| crystal | space group | theory | result | experiment |
|---|---|---|---|---|
| BaCu6O4 | Pbcn, #60 | r²SCAN+U | calculated density 5.70 g cm⁻³ | - |
| Lu4Bi3 | I-43d, #220 | r²SCAN+rVV10 | calculated density 11.44 g cm⁻³; ΔE vs. competing phases 79 meV/atom; cohesive energy 4.41 eV atom⁻¹; electronic DOS g(EF) 0.47 per eV per atom | - |
| Be2NiO3 | Cmc2_1, #36 | r2SCAN | calculated density 4.27 g cm⁻³; ΔE vs. competing phases 115 meV/atom; cohesive energy 5.72 eV atom⁻¹ | - |
| CsCu2VO4 | I-42d | r²SCAN+U | calculated density 4.04 g cm⁻³; ΔE vs. competing phases 103 meV/atom | - |
| Cs9Pt3In5 | P-6m2, #187 | r2SCAN | calculated density 3.16 g cm⁻³; ΔE vs. competing phases 11 meV/atom; cohesive energy 2.35 eV atom⁻¹; electronic DOS g(EF) 0.59 per eV per atom | - |
| PtS | P4_2/mmc, #131 | r2SCAN | calculated density 10.10 g cm⁻³; ΔE vs. competing phases -124 meV/atom; cohesive energy 4.86 eV atom⁻¹ | density = 10.04 g/cm³ (300 K), cohesive energy = 4.83 eV per atom |
| Cd2ZnS3 | Imm2, #44 | r2SCAN | calculated density 4.60 g cm⁻³; ΔE vs. competing phases 12 meV/atom; cohesive energy 2.92 eV atom⁻¹ | - |
| delafossite AgRhO2 | R-3m | r2SCAN | calculated density 7.90 g cm⁻³; cohesive energy 4.20 eV atom⁻¹ | - |
| NbWGeSi3 | P4mm, #99 | r2SCAN | calculated density 8.35 g cm⁻³; ΔE vs. competing phases 80 meV/atom; cohesive energy 5.67 eV atom⁻¹; electronic DOS g(EF) 0.20 per eV per atom | - |
| Tm2O3 | R-3c, #167 | r2SCAN | calculated density 9.35 g cm⁻³; ΔE vs. competing phases 48 meV/atom | Tm2O3 (cubic, Ia-3): density = 8.77 g/cm³ |
| Ag2ZnI4 | I-4, #82 | r²SCAN+rVV10 | calculated density 5.45 g cm⁻³; ΔE vs. competing phases 3 meV/atom; cohesive energy 2.41 eV atom⁻¹ | - |
| Sn2GeOsS4 | P1, #1 | r2SCAN | calculated density 6.12 g cm⁻³; ΔE vs. competing phases 71 meV/atom; cohesive energy 4.16 eV atom⁻¹ | - |